Mg3MnTe4 (P-4m2, #115); r2SCAN+rVV10; shear modulus G 13 GPa; elastic modulus 35 GPa